Computed values

r2SCAN+rVV10 gives an antipolar o-Hf₀.₅Zr₀.₅O₂ (210) film (Pbca, freestanding, 7 cation layers thick) (indexed on a 10.0 × 5.2 × 5.1 Å cell, Hf and Zr in alternate planes, bare) (remark: not checked against measurements) a mean metal–ligand bond distance ⟨d⟩ in metal layer 1 numbered from the termination with the higher vacuum level of 2.040 Å, a mean metal–ligand bond distance ⟨d⟩ in metal layer 2 numbered from the termination with the higher vacuum level of 2.143 Å, a mean metal–ligand bond distance ⟨d⟩ in metal layer 3 numbered from the termination with the higher vacuum level of 2.141 Å, a mean metal–ligand bond distance ⟨d⟩ in metal layer 4 numbered from the termination with the higher vacuum level of 2.141 Å, a mean metal–ligand bond distance ⟨d⟩ in metal layer 5 numbered from the termination with the higher vacuum level of 2.137 Å and a mean metal–ligand bond distance ⟨d⟩ in metal layer 6 numbered from the termination with the higher vacuum level of 2.138 Å.
r2SCAN+rVV10 predicts that a slab model of the monoclinic ZrO₂ (111) surface (P21/c, free-standing, 5 cation layers) (with 1 × (O replaced by 2 F) on each face per 49 Å² cell) (remark: not checked against measurements) has a mean nearest-neighbor cation–anion distance in cation layer 1 from the surface (two-face average) of 2.115 Å, a mean nearest-neighbor cation–anion distance in cation layer 2 from the surface (two-face average) of 2.143 Å and a mean nearest-neighbor cation–anion distance in cation layer 3 from the surface (two-face average) of 2.143 Å.
r2SCAN+rVV10 predicts that a substrate-free HfO₂ film with a thickness of 6 cation layers, cut parallel to the (001) plane of the polar Pca21 crystal (polar axis c, with 1 × (F⁻ added on the positive face and H⁺ added on the negative face) per 26 Å² cell) (remark: not checked against measurements) has a layer-averaged bond length for cation layer 1 (layer 1 at the positive polar face) of 2.059 Å, a layer-averaged bond length for cation layer 2 (layer 1 at the positive polar face) of 2.139 Å, a layer-averaged bond length for cation layer 3 (layer 1 at the positive polar face) of 2.132 Å, a layer-averaged bond length for cation layer 4 (layer 1 at the positive polar face) of 2.132 Å, a layer-averaged bond length for cation layer 5 (layer 1 at the positive polar face) of 2.132 Å and a layer-averaged bond length for cation layer 6 (layer 1 at the positive polar face) of 2.096 Å.